Computed values

HSE06 predicts that Cs2NaInH6 in Fm-3m has a theoretical Eg of 2.21 eV.